Calculated properties

DFT (r2SCAN) gives a dilute V solute in MnFeGe in P$\bar{3}$m1 (remark: it replaces Mn; with a chemical potential of -0.34 eV for the replaced atom) a heat of solution from its element of -0.58 eV.